First-principles data

HSE06 run on Ga₄BP₅ [No. 160] finished: formation energy per atom = -0.34 eV per atom
PBEsol run on Be₂Hf [No. 191] finished: formation energy per atom = -0.16 eV per atom
rMS-RPBEl run on InGaAl2O6 [C2/c] (remark: doubtful: it includes the strain energy of another functional's geometry) finished: formation energy per atom = -2.15 eV per atom
HSE06 run on Cu₈GaAl₂ [No. 2] (remark: doubtful: it includes the strain energy of another functional's geometry) finished: formation energy per atom = -0.15 eV per atom
BLYP run on TiMnRhGe [No. 216] (remark: doubtful: it includes the strain energy of another functional's geometry) finished: formation energy per atom = -0.34 eV per atom
r²SCAN run on HfTiN₂ [No. 12] finished: formation energy per atom = -1.97 eV per atom
r²SCAN run on Au₃In₂Sb [No. 63] finished: formation energy per atom = -0.20 eV per atom
HSE06 run on K₃NaAg₂SbBi [No. 6] finished: formation energy per atom = -0.41 eV per atom
rev-vdW-DF2 run on Pt5PdTe4S8 [P1] finished: formation energy per atom = -0.37 eV per atom
PBEsol run on Ti₅S₄ [No. 87] finished: formation energy per atom = -1.42 eV per atom
PBEsol run on Ti₅ReMo₂ [No. 25] finished: formation energy per atom = -0.12 eV per atom
PET-OMAD-S (machine-learned potential) run on Sc₃BiTe₂ [No. 139] finished: formation energy per atom = -1.06 eV per atom